According to DFT-r2SCAN, Cu9Hg2Ge in P4/mmm has a density of states N(E) averaged over approximately EF ± 0.4 eV of 0.262 states/eV per atom, a modulus of elasticity (Hill average) of 119.1 GPa, an elastic stiffness coefficient c11 of 178.9 GPa, an elastic stiffness coefficient c12 of 97.63 GPa, an elastic stiffness coefficient c13 of 128.3 GPa and an elastic stiffness coefficient c33 of 168.7 GPa.
At the DFT-PBEsol level, ZrNbAg12Sb2 in I4/mmm (on the lattice of ZrNbPd12Sb2) shows a density of states N(E) averaged over approximately EF ± 0.4 eV of 0.622 states/eV per atom, a VRH shear modulus G of 41.78 GPa, a modulus of elasticity (Hill average) of 118.2 GPa, an elastic stiffness coefficient c11 of 251.2 GPa, an elastic stiffness coefficient c12 of 223.7 GPa and an elastic stiffness coefficient c13 of 213.2 GPa.